crystal, symmetry, case, theory, result
BiGaO3, P21/c, "(001) surface, 15.1 Å film", hybrid DFT (HSE06), ⟨dNN⟩ 1.931 angstrom; vertical distance between the film's topmost and bottommost nuclei 13.94 angstrom; minimum interatomic distance 1.817 angstrom
F5Rb2Sb, Cmcm, "(001) face, 10.2 Å thin film", DFT (r2SCAN), ⟨dNN⟩ 2.242 angstrom; vertical distance between the film's topmost and bottommost nuclei 9.166 angstrom; minimum interatomic distance 1.965 angstrom
BaGa3, -, "thin film exposing the (10-11) face, approximately 7 Å thick, with Al on the outermost Ga sites", DFT (PBEsol), ⟨dNN⟩ 2.850 angstrom; separation of the outermost nuclei along the surface normal 6.096 angstrom; nearest-neighbor distance between a substituted site and the rest of the film 2.666 angstrom
GaLa5Se4, I4/m, "(100) face, 19.2 Å thin film", DFT (r2SCAN), ⟨dNN⟩ 3.010 angstrom; vertical distance between the film's topmost and bottommost nuclei 18.64 angstrom; minimum interatomic distance 2.888 angstrom
CaO2, Pna2_1, "(010) face, 5.4 Å thin film", hybrid DFT (HSE06), ⟨dNN⟩ 1.732 angstrom; vertical distance between the film's topmost and bottommost nuclei 4.093 angstrom; minimum interatomic distance 1.452 angstrom
AgRh2Zn3, Cmmm, "(010) face, 6.3 Å thin film", DFT (r2SCAN), ⟨dNN⟩ 2.579 angstrom; vertical distance between the film's topmost and bottommost nuclei 4.646 angstrom; minimum interatomic distance 2.524 angstrom
Ge3Mo4V, I4/mcm, "(101) face, 10.9 Å thin film", DFT (r2SCAN), ⟨dNN⟩ 2.559 angstrom; vertical distance between the film's topmost and bottommost nuclei 9.525 angstrom; minimum interatomic distance 2.450 angstrom
ordered Sn0.625Ge0.375O, Pmm2, "2D sheet, 1 layer thick", r2SCAN+rVV10, ⟨dNN⟩ 2.109 angstrom; separation of the outermost nuclei along the surface normal 7.053 angstrom; unit-cell parameter a 5.205 angstrom; b 5.212 angstrom